DFT results

r²SCAN+rVV10 predicts that dysprosium oxide (110)/silicon(110) has a work of separation of 2.07 J/m², a shortest distance across of 1.71 Å and an interface dipole of -3.35 eV. r²SCAN+rVV10 predicts that Hf3Al3C5(0001)/NiMnSb(100) has a work of separation of 3.49 J/m², a shortest distance across of 2.10 Å and a contact potential of -0.69 eV.